{"formula": "aluminum orthoborate", "sg": "P-62c, #190", "xc": "HSE06", "theoretical least direct gap [eV]": 8.17}
{"formula": "Ba2Ge", "sg": "Fm-3m, #225", "xc": "HSE06", "theoretical least direct gap [eV]": 0.35}
{"formula": "BiSbB3N3", "sg": "P3, #143", "xc": "HSE06", "theoretical least direct gap [eV]": 1.26}
{"formula": "K6LiCoTa4O12F6", "sg": "P-3m1, #164", "xc": "HSE06", "theoretical least direct gap [eV]": 4.17, "theoretical band gap with spin-orbit coupling [eV]": 4.16}